Simulation summary

zinc blende silicon carbide, interstitial N atom, net spin 0 μB at charge +1 and 1 μB at charge 0 | DD-r2SCAN (remark: the spin is unsure; a lower electronic state was found; such values missed their lab check) | relaxation energy (charge +1, from the geometry of charge 0): 0.43 eV | Huang Rhys factor (charge +1, from the geometry of charge 0): 5.3 | effective phonon energy (charge +1, along the +1/0 configuration coordinate): 76 meV | relaxation energy (charge 0, from the geometry of charge +1): 0.48 eV | Huang Rhys factor (charge 0, from the geometry of charge +1): 5.6 | effective phonon energy (charge 0, along the +1/0 configuration coordinate): 81 meV
2H-MoS2 (P63/mmc), interstitial H, net spin 0 μB at charge +1 and 1 μB at charge 0 | HISS (remark: such values missed their lab check) | relaxation energy (charge +1, from the geometry of charge 0): 0.80 eV | relaxation energy (charge 0, from the geometry of charge +1): 0.22 eV
BN (F-43m), Mg on B's site, net spin 2 μB at charge +1 and 1 μB at charge 0 | HISS (remark: from an extrapolated curve; such values missed their lab check) | relaxation energy (charge +1, from the geometry of charge 0): 0.45 eV | Huang Rhys factor (charge +1, from the geometry of charge 0): 4.4
IGZO (InGaZnO₄) (P2/m), complex of an In vacancy defect and an interstitial H atom, with its cations ordered, on the In site with 6 O neighbours at a mean 2.19 Å, net spin 1 μB at charge +1 and 0 μB at charge 0 | DFT (r2SCAN) (remark: one charge is never the lowest (negative U); the spin is unsure; from an extrapolated curve; such values missed their lab check) | relaxation energy (charge +1, from the geometry of charge 0): 1.14 eV | Huang Rhys factor (charge +1, from the geometry of charge 0): 38